MnFeCo3Ni3 (#47), vanadium-on-Mn substitution, on 1 of 4 sublattice sites | r²SCAN (remark: doubtful) | density of states within about 0.4 eV of the Fermi energy: 0.709 states/eV per atom | spin polarization near the Fermi level: -53.55 % | total magnetic moment per cell: 48.97 Bohr magnetons | highest spin magnetic moment among all atomic sites: 3.528 Bohr magnetons
PtAg3(010) (#12), 5.7 Å thick film | BEEF-vdW | E_vac − EF: 4.61 eV
L12 TiPd3, Li-on-Ti substitution, on 1 of 8 sublattice sites | MACE-MPA-0 (machine-learned potential) | substitutional energy: 0.74 eV
Ag3PSe4 (#31) | r²SCAN | calculated widest band gap in the vicinity of the Fermi level: 0.842 eV | calculated energy of the lowest unoccupied state relative to the highest occupied state: 0.842 eV
Sc2NbZn (P4/mmm), Ti substituting for Nb, 1 in 8 | PBEsol (remark: doubtful: the average over energy may be far from the value at the Fermi level itself, and can even change the other way) | density of states within about 0.4 eV of the Fermi energy: 0.935 states/eV per atom
TiTe5 (#63), two-dimensional (2D) nanosheet, 2L | LDA | density of states within about 0.2 eV of the Fermi energy: 0.121 states/eV per atom
Ni4Au2Sn7(001) (#12), 8.2 Å thick film | HSE06 | calculated band gap: 0.00 eV
ordered In0.5Al0.5P (#6), C-on-P substitution (site 1 of 6), on 1 of 12 sublattice sites | r²SCAN+D3(BJ)+SOC | substitutional energy: 3.21 eV